Calculated properties

Compound & Space group & Case & Theory & Remark & Isotropic hf interaction constant a of ⁶⁹Ga [MHz] & Axial hyperfine coupling constant b of ⁶⁹Ga (with A∥ = a + 2b) [MHz] \\
\hline
gallium(III) nitride (GaN) & - & Fe-for-Ga substitution complexed with interstitial F (Fe_Ga–Fᵢ), charge -1, spin 5/2, about Cs symmetry, nucleus: Ga with 4 N at 1.91 to 1.95 Å, 3.2 Å from the atom with the most spin, mean of 2 alike & r2SCAN on HSE06 geometries & the isotropic part lacks core polarization; in a test radical the isotropic part was over 25% off the all-electron value & 4.43 & 0.81 \\
gallium(III) arsenide (GaAs) & - & O-for-As substitution complexed with a Si-for-Ga substitution (O_As–Si_Ga), charge +1, spin 1/2, about C1 symmetry, nucleus: Ga with 4 As at 2.45 to 2.47 Å, 4.09 Å from the atom with the most spin & r2SCAN on HSE06 geometries & this charge is never the stable one; the isotropic part lacks core polarization; in a test radical the isotropic part was over 25% off the all-electron value & 106 & 5.06 \\
gallium(III) phosphide (GaP) & - & O-for-P substitution complexed with a Te-for-P substitution (O_P–Te_P), charge +1, spin 1/2, about C1 symmetry, nucleus: Ga with 4 P at 2.36 Å, 3.87 Å from the atom with the most spin, the higher in isotropic coupling's size of 2 such & PBEsol on HSE06 geometries & this charge is never the stable one; the isotropic part lacks core polarization & 103 & 4.27 \\
β-gallia & No. 12 & Be-for-Ga substitution complexed with a Ge-for-Ga substitution (Be_Ga–Ge_Ga), charge +1, spin 1/2, on the Ga site with 4 O at a mean 1.84 Å and the Ga site with 4 O at a mean 1.84 Å, about C1 symmetry, nucleus: Ga with 4 O at 1.84 to 1.87 Å, 3.35 Å from the atom with the most spin & DD-PBE0 on HSE06 geometries & the isotropic part lacks core polarization & -3.67 & 0.41 \\
monoclinic zirconium oxide & No. 14 & Ga-for-Zr substitution complexed with a Ga-for-Zr substitution (Ga_Zr–Ga_Zr), charge -1, spin 1/2, about C1 symmetry, nucleus: Ga with 6 O at 1.93 to 2.07 Å, part of the defect, 1.98 Å from the atom with the most spin & HSE & this charge is never the stable one; the isotropic part lacks core polarization & -72.4 & -0.74 \\
aluminum nitride (AlN) & - & Ga-for-Al substitution complexed with a Zn-for-Al substitution (Ga_Al–Zn_Al), charge 0, spin 1/2, about Cs symmetry, nucleus: Ga with 4 N at 1.94 to 1.95 Å, part of the defect, 4.9 Å from the atom with the most spin & r2SCAN on HSE06 geometries & the isotropic part lacks core polarization; in a test radical the isotropic part was over 25% off the all-electron value & -15.8 & 3.68 \\